rev-vdW-DF2 predicts that the decomposition of surface-bound Ta(CH3)3 to surface-bound Ta(CH3)2 and CH3 on aluminum-terminated Al3Ta(110) (remark: this method missed its lab check; the saddle has no imaginary mode on a rigid slab) has an activation energy from the adsorbed reactant of 0.65 eV.
r2SCAN+rVV10//rev-vdW-DF2 predicts that the reaction Mo(CH2CHCH2)Cp(CO)2* → Mo(cyclo[CCHCHCHCH])(CH2CHCH2)(CO)2* + H* on Mo(110) (remark: the same calculation in rev-vdW-DF2 missed its lab check; it probably has a faster way to split) has an activation energy from the adsorbed reactant of 1.10 eV and a transition-state energy referenced to the vapor-phase reactant of -4.65 eV.
r2SCAN+rVV10//rev-vdW-DF2 gives CCHCHCHCH(C)O(a) → CCHCCHCH(C)O(a) + H(a) on the Ru(10-15) facet (remark: the same calculation in rev-vdW-DF2 missed its lab check) an activation energy from the adsorbed reactant of 1.27 eV.
optB88-vdW//rev-vdW-DF2 gives the reaction H2* → 2 H* on Ir(111) precovered with 1.2 (MeCp) per nm² (slab cell with a surface area of 1.61 nm²) (remark: the same calculation in rev-vdW-DF2 missed its lab check on clean surfaces' barriers; a stray imaginary mode, so a lower structure may lie near; the saddle is mainly another motion than the bond's breaking) an activation energy from the adsorbed reactant of 0.16 eV, an activation energy of the reverse reaction from the separately adsorbed products of 0.84 eV and a transition-state energy referenced to the vapor-phase reactant of 0.06 eV.
rev-vdW-DF2 gives the reaction Co(CH3NC(CH2)NCH3)(Me-amd)* → Co(Me-amd)* + CH3NC(CH2)NCH3* on Si-terminated CoSi2(111) (Me-amd: N,N'-dimethylacetamidinate) (remark: this method missed its lab check; the barrier may be too low, as DFT didn't follow the whole path) an activation energy from the adsorbed reactant of 1.02 eV.
rev-vdW-DF2 gives Rh–F bond scission of RhF* to Rh* + F* over Rh(111) (remark: this method missed its lab check) an activation energy from the adsorbed reactant of 0.75 eV.
r2SCAN+rVV10//rev-vdW-DF2 predicts that the reaction AlHBr* → AlBr* + H* on Al/Sc-terminated Al3Sc(111) (remark: the same calculation in rev-vdW-DF2 missed its lab check) has an activation energy from the adsorbed reactant of 0.31 eV.
optB88-vdW//rev-vdW-DF2 gives the reaction CH2NCH* → CH2N* + CH* on Al-terminated θ-CuAl2(001) (remark: the same calculation in rev-vdW-DF2 missed its lab check) an activation energy from the adsorbed reactant of 1.22 eV.
r2SCAN+rVV10//rev-vdW-DF2 predicts that SiClOH(ads) → SiOH(ads) + Cl(ads) on Si-terminated tetragonal MoSi2(112) (remark: the same calculation in rev-vdW-DF2 missed its lab check) has an activation energy from the adsorbed reactant of 0.42 eV.
RPBE//rev-vdW-DF2 predicts that HN(CH3)2(a) → N(CH3)2(a) + H(a) on the Cu(111) facet has an activation energy from the adsorbed reactant of 1.68 eV and a transition-state energy referenced to the vapor-phase reactant of 1.62 eV.
optB88-vdW//rev-vdW-DF2 predicts that CH3CH2CH_ads → CH3CH2C_ads + H_ads on silicon-terminated TiSi2(111) with the C54 structure (remark: the same calculation in rev-vdW-DF2 missed its lab check) has an activation energy from the adsorbed reactant of 0.62 eV.
r2SCAN+rVV10//rev-vdW-DF2 predicts that CNC(CH3)NC(a) → CNC(CH2)NC(a) + H(a) on the Co(0001) facet (remark: the same calculation in rev-vdW-DF2 missed its lab check) has an activation energy from the adsorbed reactant of 1.53 eV.